DFT results

With r2SCAN+rVV10, we obtain for cubic Cl₆K₂Tc in Fm3̄m a max. atomic moment of 2.06 μB, a magnetisation μ0M of 0.00 T and a min(E_non-FM) − EFM of -13 meV per magnetic atom. With r²SCAN, we obtain for rhombohedral KO₃Os in R3̄m a max. atomic moment of 1.03 μB, a magnetisation μ0M of 0.00 T and a min(E_non-FM) − EFM of -156 meV per magnetic atom.